{"formula": "hafnium zirconium titanium oxide Hf2ZrTiO8", "sg": "P-42m, #111", "xc": "revTPSS", "remark": "doubtful: it includes the strain energy of another functional's geometry", "excess enthalpy over a mechanical mixture of Pban HfZrO4 and Pban HfTiO4 [meV atom⁻¹]": -7.841}